First-principles data

MACE-MPA-0 (machine-learned potential) gives ZrHfBa2O6 (space group P4/mmm, No. 123) an elastic stiffness coefficient c44 of 82.81 GPa, a ν (Hill average) of 0.254, a longitudinal sound speed in the polycrystalline material of 6.265 km/s, an isotropic aggregate V_S of 3.599 km/s and a Debye temperature from elastic constants of 481.0 K.
LDA gives ZnC2S4 (space group P21/c, No. 14) (remark: doubtful: it includes the strain energy of another functional's geometry) an E_form of 0.04 eV per atom.
LDA predicts that ordered PbSe0.4Te0.6 (space group C2/m, No. 12) (remark: doubtful: the gap is so narrow that the bands may be inverted) has a hole conductivity effective mass (directional harmonic mean) of 0.073 m₀.
PBE gives ordered CdSe0.5S0.5 (space group Ima2, No. 46) an atomic volume of 27.9 Å^3/atom.
PBE predicts that TlCsBrF2 (space group Imm2, No. 44) has an E_form of -1.88 eV per atom.
PBE gives ordered Hf0.5Ti0.5O2 (space group Pmmm, No. 47) a distance from Ti to its farthest first-shell neighbor of 2.066 Å.
PBEsol predicts that Ti2ZrBa3O9 (space group P4/mmm, No. 123) has an atomic volume of 13.3 Å^3/atom.
When BN (F-43m) is measured, the formation enthalpy is -266.1 kJ/mol (cubic (c-BN), 298 K). LDA gives zinc-blende BN an E_form of -1.61 eV per atom.
LDA gives BaSrHfZrO6 (space group Pmmm) a computed lowest direct band-gap energy E_dir of 3.436 eV.
PBEsol predicts that delafossite YCuO2 (space group R-3m) (+1% uniaxial strain along [0001], other dimensions held) has a static dielectric constant of 11.1.
r2SCAN+rVV10 gives Ga4N3Sb (space group P3m1) (at 1 GPa) a relative volume change of -1.384 %.
PBE predicts that V2NbTaO10 (space group Pm, No. 6) has an a-axis length of 4.023 Å, a b lattice parameter of 3.733 Å, a c-axis length of 12.45 Å, a ρ_calc of 4.756 g/cm³, a mean nearest-neighbour (NN) spacing of 1.788 Å and a lattice parameter β (conventional cell) of 90.23 °.
r²SCAN gives ZnCd3S3Se (space group Pm, No. 6) an atomic volume of 24.7 Å^3/atom.
PW91 predicts that a nanosheet of MoSe2 has a computed lowest direct band-gap energy E_dir of 1.583 eV.
r²SCAN predicts that YSc2GaN4 (space group I4/mmm) has a CBM effective mass of 0.34 m₀.
PBE predicts that CeTe (space group Fm-3m) (+1.5% biaxial strain in the (001) plane) has a magnetic moment of 0.52 μB per atom.
HSE06@PBE gives Ga3AlP4 (space group P3m1) (-2% uniaxial strain along [0001]) a computed lowest direct band-gap energy E_dir of 2.140 eV.
LDA gives 6H-SiC (space group P63mc, No. 186) (remark: doubtful: it includes the strain energy of another functional's geometry) an E − E(P3m1) of -0.28 meV atom⁻¹.
PBE+D3(BJ) predicts that BiSbSTe2 (space group R3m, No. 160) has an a-axis length of 4.212 Å, a c-axis length of 28.85 Å, a ρ_calc of 6.946 g/cm³ and a mean nearest-neighbour (NN) spacing of 2.944 Å.
PBE predicts that Be3CdS2Te2 (space group R3m) has a bulk elastic modulus of 60 GPa.
PBE gives NiCr4Ti6Hf3 (space group P63/mmc, No. 194) an E_form of -0.08 eV per atom.
PBE predicts that TiMoSi2 (space group P-6m2, No. 187) has a near-Fermi-level density of states (DOS, window half-width ≈ 0.2 eV) of 0.472 states/eV per atom, an average band velocity magnitude at E_F of 3.936 10⁵ m/s, a G_VRH of 78.88 GPa, a VRH-averaged elastic modulus E of 203.0 GPa, an elastic stiffness coefficient c11 of 207.9 GPa and an elastic stiffness coefficient c12 of 98.21 GPa.
PBEsol predicts that Pt3IrSi4 (space group Pm, No. 6) (ε_biax = -2.25% in the (001) plane) has a near-Fermi-level density of states (DOS, window half-width ≈ 0.2 eV) of 0.239 states/eV per atom.
LDA predicts that D022 Ni3V (space group I4/mmm, No. 139) (P = 16 GPa) has a near-Fermi-level density of states (DOS, window half-width ≈ 0.2 eV) of 0.602 states/eV per atom and an average band velocity magnitude at E_F of 2.971 10⁵ m/s.
PBEsol+SOC predicts that AlLiPI (space group R3m, No. 160) (remark: doubtful) has a near-Fermi-level density of states (DOS, window half-width ≈ 0.2 eV) of 0.131 states/eV per atom.
Experimentally, Ge3N4 (phase not stated) has a formation enthalpy of -65.27 kJ/mol (298 K). PET-OMat-S+D3(BJ) (machine-learned potential) gives Ge3N4 (space group P31c) an E_form of -0.20 eV per atom.
rSCAN gives HfSiC2 (space group P3m1, No. 156) a CBM effective mass of 0.71 m₀.
PBE0@PBE gives Na2BaMgPNO8 (space group P3) (+3.6% uniaxial strain along [11-20], other dimensions held) a computed lowest direct band-gap energy E_dir of 7.043 eV.
PBE predicts that BSb (space group F-43m, No. 216) has a static dielectric constant of 12.1.
PBE gives AlTi2N MAX phase an atomic volume of 13.2 Å^3/atom.
PBEsol gives Co6PtMn (space group P4/mmm, No. 123) (sheared by +3.38% between the [001] and [100] axes) (remark: not the ground state) a mean nearest-neighbour (NN) spacing of 2.452 Å, a shortest bond length from Mn to its first coordination sphere of 2.431 Å and a distance from Mn to its farthest first-shell neighbor of 2.514 Å.
PET-OMAD-S (machine-learned potential) gives a nanosheet of CdI2 an average in-plane Young's modulus of the sheet of 21.42 N/m.